Ti3B4 in Immm | DFT (PBEsol) | electron-phonon coupling constant λ: 0.206 | electrons' mean free path at 300 K: 12.14 nm